Simulation summary

Compound; Space group; System; Functional; Remark; Result
Zr3V2Ge3; P63/mcm; neutral V vacancy, 32-atom cell, from the pure elements; HSE06 hybrid DFT; doubtful: it includes the strain energy of another functional's geometry; energy of formation 2.69 eV
SrAuF4; I4/mcm; neutral Au-on-Sr antisite, 24-atom cell; HSE06 hybrid DFT; -; N(E) within ~0.4 eV of EF 0.418 states/eV per atom